Formula; Symmetry; Case; Functional; Formation energy E_f [eV]
Ca-Au-Bi compound Ca8AuBi5; #82; neutral Ca-site vacancy (VCa) (site 1 of 2), vs. pure elements, 28 atoms/cell; MACE-MPA-0 (machine-learned potential); 2.21